Simulation summary

Task: estimate the HSE06 hybrid DFT result for the (110) HfAu5 surface (space group C2/m) (d_slab = 14.4 Å).
Answer: work function 4.94 eV

Q: What does r2SCAN meta-GGA give for the (100) surface of W3CrB4 (space group Imm2) (7.7 Å film)?
A: The work function is 4.62 eV.

Q: What does WC give for the (110) Mn2FeGe surface (space group F-43m) (d_slab = 4.0 Å)?
A: The work function is 4.11 eV.

Task: estimate the r²SCAN+SOC result for the (001) CaPt4Ge2 surface (space group P4_2/mnm) (d_slab = 7.9 Å).
Answer: work function 4.48 eV

Q: What does rMS-RPBEl give for the (11-20) Mg4Pt2GaGe surface (space group P-6m2) (d_slab = 10.9 Å)?
A: The work function is 4.11 eV.

Q: What does HISS give for the (11-20) TiNbMo2N4 surface (space group P-6m2) (d_slab = 7.1 Å)?
A: The work function is 3.82 eV.

Q: What does vdW-DF give for the (100) NbRuAu surface (space group Cmcm) (d_slab = 4.6 Å)?
A: The work function is 4.08 eV.

Task: estimate the SG4 result for the (111) surface of La6NiSn2 (space group Fm-3m) (5.9 Å film).
Answer: work function 2.65 eV